With r2SCAN ΔSCF on r2SCAN+rVV10 geometries, we obtain for a surface Hf atom (bonded to 6 O, and to O of the adsorbate; 1.7 Å below the adsorbate-free surface's top heavy atom) beside the adsorbed product of the step O-HfCl3* + H2O → O-HfCl2(OH)* + HCl (earlier: HfCl4 binds at O-H and loses Cl as HCl) on hydroxylated monoclinic HfO2(-111), with 2.3 terminal OH and 2.3 bridging OH per nm² (coverage 0.76 per nm²) (remark: its lab check passed, but had no case like this; its calibration, in a metal, may not carry over; the product may have lower forms; less sure for a transition metal in a compound) an E_B(Hf 4f7/2) (adsorbate-free surface E_vac = 0, calibrated to one experimental line) of 21.41 eV.